Computed values

PET-OMat-S (machine-learned potential) run on Cu2SnTe3 (Imm2), at 1 GPa finished: average volume per atom = 28.8 Å3/atom
MEAM (force field) run on cubic PtCo3 (Pm-3m), -1.6% biaxial strain parallel to (110) finished: average volume per atom = 12.4 Å3/atom
HSE06 run on Y4RuNi3 (I4/mmm) finished: average volume per atom = 19.3 Å3/atom
PBEsol run on tetragonal La3AuN3 (P4/mmm), ε_[100] = +2.25%, uniaxial finished: average volume per atom = 18.1 Å3/atom
r2SCAN run on cubic Cr4InTe8 (F-43m), magnetic configuration: parallel finished: average volume per atom = 29.0 Å3/atom
r2SCAN run on rhombohedral TiBi2AlO6 (R3) finished: average volume per atom = 11.9 Å3/atom
PBEsol run on orthorhombic HfPd6Al (Cmmm), P4/mmm-ordered finished: average volume per atom = 14.9 Å3/atom
SOGGA run on orthorhombic SrLi2Ag (Cmcm) finished: average volume per atom = 25.2 Å3/atom